DFT results

The reaction O-H* + TiCl4 → O-TiCl3* + HCl (first ligand exchange) on amorphous Al2O3 with 7.2 OH per nm² (1.11 nm² cell) was studied in r2SCAN+rVV10 (remark: not checked against measurements; one patch of a glass that a learned potential made; other bonds change too), where its reaction energy (from the separated reactants to the separated products) equals -0.95 eV, its reaction energy (from the separated reactants to the adsorbed products, before desorption) equals -1.19 eV and its desorption energy of the gaseous product equals 0.24 eV.

interfacial Cl at coincident Ru(0001)/TaN(0001) (WC type, Ta-terminated) (one solute atom per 1.01 nm², matched at 16:13 surface cells, rotated by 13.9°, TaN strained by 2.2% and 2.2%) was studied in r2SCAN meta-GGA (remark: not checked against measurements; an idealized interface, with no sites tried inside the TaN; the host has moments that may be an artifact; the conductor would break within itself first), where its free-surface segregation energy from a substitutional site in bulk Ru (negative if bound) (solute on the TaN fracture surface) equals -7.70 eV.